Simulation summary

r²SCAN gives strontium zirconium titanium oxide (Sr$_2$ZrTiO$_6$) in C2/m, No. 12 (+1.6% biaxial strain in the (001) plane) an energy relative to the unstrained structure of 6.353 meV per atom and a mean in-plane stress σ$_∥$ (positive = tensile) of 4.854 GPa.
PET-OMat-S (machine-learned potential) predicts that WPtNi$_2$ intermetallic in I$\bar{4}$m2, No. 119 has a C$_{44}$ of 114.6 GPa, a polycrystalline Poisson's ratio ν (Hill average) of 0.353, an aggregate compressional wave velocity V$_P$ of 4.798 km/s, a polycrystalline shear wave velocity of 2.285 km/s and a Debye temperature from elastic constants of 324.4 K.
r2SCAN+D3(BJ)+SOC predicts that titanium tantalum carbide (Ti$_3$TaC) in Pm$\bar{3}$m, No. 221 has an electronic DOS in a window of about ±0.2 eV centered on the Fermi energy of 0.903 states/eV per atom.
PET-MAD-S 1.6 (machine-learned potential) predicts that scheelite calcium tungstate (+3.38% shear strain between [110] and [001]) has an energy relative to the unstrained structure of 1.553 meV per atom and a shear stress component of 1.137 GPa.